HSE06+D3(BJ) predicts that hexagonal W₃NbSe₈ (P-6m2) (remark: doubtful: it includes the strain energy of another functional's geometry) has a ΔEf of -0.7 eV/atom.
PBEsol predicts that zeta-V₄C₃ has a ΔEf of -0.6 eV/atom.
HSE06 predicts that KPtH3 (P63/mmc) has a ΔEf of -0.3 eV/atom.
PET-OMAD-S (machine-learned potential) gives tetragonal Ag₂InBS₄ (I-4) a ΔEf of -0.4 eV/atom.
PBEsol predicts that Ag2PbS3 (Cc) has a ΔEf of -0.1 eV/atom.
HSE06 gives rhombohedral Al₅N₂PAs₂ (R3m) (remark: doubtful: it includes the strain energy of another functional's geometry) a ΔEf of -0.6 eV/atom.
r2SCAN gives orthorhombic NiPtAgCuRu₄ (Pmm2) a ΔEf of 0.4 eV/atom.
PET-OMat-S (machine-learned potential) predicts that hexagonal PbAs (P6₃/mmc) (remark: doubtful: it includes the strain energy of another functional's geometry) has a ΔEf of 0.1 eV/atom.